Formula  Space group  Functional  Result
Ag4BaSb3  P4/mmm, #123  r2SCAN+rVV10  shortest Ag–Sb distance 2.81 angstrom; shortest Ba–Sb distance 3.70 angstrom
RhRu6V5  Immm, #71  r2SCAN meta-GGA  shortest V–Ru distance 2.48 angstrom; shortest V–Rh distance 2.67 angstrom
C18H10Br2Cl4N2  P2_1/c, #14  r2SCAN+rVV10  shortest H–N distance 1.01 angstrom; shortest C–H distance 1.08 angstrom; minimum C–C interatomic distance 1.38 angstrom; shortest C–N distance 1.39 angstrom; shortest C–Cl distance 1.72 angstrom; shortest C–Br distance 1.91 angstrom
CaSeO3 (calcium selenite)  P2_1/c, #14  r2SCAN+rVV10  shortest Se–O distance 1.68 angstrom; shortest Ca–O distance 2.30 angstrom
InPd2Mg8  C2/m, #12  r2SCAN meta-GGA  shortest Mg–Pd distance 2.67 angstrom; shortest Mg–In distance 2.94 angstrom
ZnPb2O2Cl2  C2/m, #12  r2SCAN+rVV10  shortest Zn–O distance 1.88 angstrom; shortest Pb–O distance 2.34 angstrom; shortest Zn–Cl distance 2.69 angstrom
OsSrNa2Cl8  P2/m, #10  r2SCAN+rVV10  shortest Os–Cl distance 2.31 angstrom; shortest Na–Cl distance 2.66 angstrom; shortest Sr–Cl distance 2.76 angstrom
Ga3Ti2  Fdd2, #43  r2SCAN meta-GGA  minimum Ga–Ga interatomic distance 2.60 angstrom; shortest Ti–Ga distance 2.64 angstrom
Zn4Ag3Mg2  C2/m, #12  r2SCAN meta-GGA  minimum Zn–Zn interatomic distance 2.71 angstrom; shortest Ag–Zn distance 2.72 angstrom; shortest Mg–Ag distance 2.78 angstrom
Ir2ZrHfLa  I-4m2, #119  r2SCAN meta-GGA  minimum Ir–Ir interatomic distance 2.63 angstrom; shortest Hf–Ir distance 2.68 angstrom; shortest Zr–Ir distance 2.68 angstrom; shortest La–Ir distance 3.47 angstrom
Sc4NS  C2/m  r2SCAN meta-GGA  shortest Sc–N distance 2.23 angstrom; shortest Sc–S distance 2.50 angstrom
YMg7Ag5  Imm2  r2SCAN meta-GGA  minimum Ag–Ag interatomic distance 2.77 angstrom; shortest Mg–Ag distance 2.79 angstrom; shortest Y–Mg distance 3.24 angstrom
Ag2MnInS4  I-4  r2SCAN meta-GGA  shortest Mn–S distance 2.34 angstrom; shortest In–S distance 2.48 angstrom; shortest Ag–S distance 2.52 angstrom
Ca4Mn3AlO10  Pm  r2SCAN+U  shortest Al–O distance 1.74 angstrom; shortest Mn–O distance 1.85 angstrom; shortest Ca–O distance 2.27 angstrom
Ga3Cu2Hf2  Cmcm, #63  r2SCAN meta-GGA  shortest Cu–Ga distance 2.37 angstrom; shortest Hf–Ga distance 2.83 angstrom
ZnRhCaGe2  I-4m2, #119  r2SCAN meta-GGA  shortest Rh–Ge distance 2.49 angstrom; shortest Zn–Ge distance 2.49 angstrom; shortest Ca–Ge distance 3.18 angstrom
Y6ZnAl5  Cmmm  r2SCAN meta-GGA  shortest Y–Zn distance 3.09 angstrom; shortest Y–Al distance 3.10 angstrom
Rb4NpI7  C2/m  r2SCAN+U  shortest Np–I distance 3.10 angstrom; shortest Rb–I distance 3.58 angstrom
AuRh2Si  P4/mmm, #123  r2SCAN meta-GGA  shortest Rh–Si distance 2.45 angstrom; minimum Au–Au interatomic distance 2.86 angstrom
Cs3Y3PuO8  R-3m  r2SCAN+U  shortest Pu–O distance 2.26 angstrom; shortest Y–O distance 2.31 angstrom; shortest Cs–O distance 3.11 angstrom
Rb2ThI4Cl2  C2/m  r2SCAN+rVV10  shortest Th–Cl distance 2.63 angstrom; shortest Th–I distance 3.09 angstrom; shortest Rb–Cl distance 3.35 angstrom
HfTiNbRh  P4mm  r2SCAN meta-GGA  shortest Ti–Rh distance 2.73 angstrom; shortest Hf–Rh distance 2.80 angstrom; shortest Ti–Nb distance 2.82 angstrom
Mo5NbTa2  I4/mmm, #139  r2SCAN meta-GGA  minimum Mo–Mo interatomic distance 2.76 angstrom; shortest Nb–Mo distance 2.76 angstrom; shortest Ta–Mo distance 2.78 angstrom
PtPdY3  P-1, #2  r2SCAN meta-GGA  minimum Pd–Pd interatomic distance 2.81 angstrom; shortest Y–Pt distance 2.84 angstrom